BiSbS3 (Pmn21)
functional: rVV10
ΔH<sub>f</sub>: -0.45 eV/atom

CoGa2 (P4/mmm), +1% biaxial strain in the (110) plane
functional: MACE-MPA-0 (machine-learned potential)
E(ε) − E(0): 1.913 meV/atom
average in-plane stress (tensile positive): 2.033 GPa